DFT results

r2SCAN-D4//rev-vdW-DF2 gives solid Ni(C6H14PSe2)2 (C6H14PSe2 has SMILES CC(C)P(=[Se])([Se-])C(C)C) (molecular crystal, space group P21/c, Z = 2 in the primitive cell) (remark: the same calculation in rev-vdW-DF2 missed its lab check on differences between like compounds; melting and decomposition are ignored; this method overstates metal-organics' vapor pressures, on average over tenfold; a very soft mode may overstate the entropy and pressure) a decadic logarithm of the saturation pressure p_sat in Pa at 25 °C of -7.4, a decadic logarithm of the saturation pressure p_sat in Pa at 200 °C of 2.3, a decadic logarithm of the saturation pressure p_sat in Pa at 250 °C of 3.9, a decadic logarithm of the saturation pressure p_sat in Pa at 300 °C of 5.2 and a sublimation point at 1 Torr of 467 K.

PBE0-D4//rev-vdW-DF2 predicts that solid Sn(tBu)Cl3 (molecular crystal, space group P21/m, Z = 2 in the primitive cell) (remark: the same calculation in rev-vdW-DF2 missed its lab check on differences between like compounds; melting and decomposition are ignored; this method overstates metal-organics' vapor pressures, on average over tenfold) has a decadic logarithm of the saturation pressure p_sat in Pa at 25 °C of 2.0, a decadic logarithm of the saturation pressure p_sat in Pa at 75 °C of 3.9, a decadic logarithm of the saturation pressure p_sat in Pa at 125 °C of 5.3 and a sublimation point at 1 Torr of 300 K.

r2SCAN-D4//rev-vdW-DF2 predicts that solid Ga(iPr-amd)3 (molecular crystal, space group R3, 1 formula unit per primitive cell, hypothetical packing copied from the In analogue, an ordered model of a disordered crystal) (remark: the same calculation in rev-vdW-DF2 missed its lab check on differences between like compounds; melting and decomposition are ignored; this method overstates metal-organics' vapor pressures, on average over tenfold) has a decadic logarithm of the saturation pressure p_sat in Pa at 25 °C of -2.8, a decadic logarithm of the saturation pressure p_sat in Pa at 125 °C of 2.6, a decadic logarithm of the saturation pressure p_sat in Pa at 175 °C of 4.4, a decadic logarithm of the saturation pressure p_sat in Pa at 225 °C of 5.8 and a sublimation point at 1 Torr of 387 K.

r2SCAN+rVV10//rev-vdW-DF2 gives solid C8H18Cl4Si2 (SMILES CC(C)(C)[Si](Cl)(Cl)[Si](Cl)(Cl)C(C)(C)C) (molecular crystal, space group P-1, 1 formula unit per primitive cell) (remark: the same calculation in rev-vdW-DF2 missed its lab check on differences between like compounds; melting and decomposition are ignored) a decadic logarithm of the saturation pressure p_sat in Pa at 25 °C of -0.4, a decadic logarithm of the saturation pressure p_sat in Pa at 50 °C of 0.9, a decadic logarithm of the saturation pressure p_sat in Pa at 100 °C of 2.9, a decadic logarithm of the saturation pressure p_sat in Pa at 150 °C of 4.4 and a sublimation point at 1 Torr of 353 K.

r2SCAN+rVV10//rev-vdW-DF2 gives the Nb₂Cl₁₀ crystal (molecular crystal, space group P21/c, Z = 2 in the primitive cell) (remark: the same calculation in rev-vdW-DF2 missed its lab check on differences between like compounds; melting and decomposition are ignored) a decadic logarithm of the saturation pressure p_sat in Pa at 0 °C of -1.2, a decadic logarithm of the saturation pressure p_sat in Pa at 25 °C of 0.1, a decadic logarithm of the saturation pressure p_sat in Pa at 50 °C of 1.3, a decadic logarithm of the saturation pressure p_sat in Pa at 100 °C of 3.0 and a sublimation point at 1 Torr of 345 K.

PBE0-D4//rev-vdW-DF2 predicts that solid Al(NMe3)H3 (1-formula-unit primitive cell of a hypothetical R3m molecular crystal, packed as in the analogous Ga compound) (remark: the same calculation in rev-vdW-DF2 missed its lab check on differences between like compounds; melting and decomposition are ignored; this method overstates metal-organics' vapor pressures, on average over tenfold; the crystal has an imaginary mode) has a decadic logarithm of the saturation pressure p_sat in Pa at 0 °C of 1.1, a decadic logarithm of the saturation pressure p_sat in Pa at 25 °C of 2.1, a decadic logarithm of the saturation pressure p_sat in Pa at 50 °C of 2.9, a decadic logarithm of the saturation pressure p_sat in Pa at 100 °C of 4.2 and a sublimation point at 1 Torr of 299 K.

r2SCAN+rVV10//rev-vdW-DF2 gives solid Ti2(C4H10Se2)Cl8 (C4H10Se2 has SMILES CC[Se][Se]CC) (molecular solid, space group P3121, 3 formula units in the primitive cell) (remark: the same calculation in rev-vdW-DF2 missed its lab check on differences between like compounds; melting and decomposition are ignored) a decadic logarithm of the saturation pressure p_sat in Pa at 25 °C of -7.0, a decadic logarithm of the saturation pressure p_sat in Pa at 175 °C of 0.8, a decadic logarithm of the saturation pressure p_sat in Pa at 225 °C of 2.3, a decadic logarithm of the saturation pressure p_sat in Pa at 275 °C of 3.6 and a sublimation point at 1 Torr of 491 K.

PBE0-D4//rev-vdW-DF2 predicts that solid In2(C7H17N2O)2(Me)4 (C7H17N2O has SMILES CN(C)CC([O-])CN(C)C) (molecular crystal, space group P-1, 1 formula unit per primitive cell, an ordered model of a disordered crystal) (remark: the same calculation in rev-vdW-DF2 missed its lab check on differences between like compounds; melting and decomposition are ignored; this method overstates metal-organics' vapor pressures, on average over tenfold; a very soft mode may overstate the entropy and pressure) has a decadic logarithm of the saturation pressure p_sat in Pa at 25 °C of -2.8, a decadic logarithm of the saturation pressure p_sat in Pa at 150 °C of 3.1, a decadic logarithm of the saturation pressure p_sat in Pa at 200 °C of 4.6, a decadic logarithm of the saturation pressure p_sat in Pa at 250 °C of 5.8 and a sublimation point at 1 Torr of 394 K.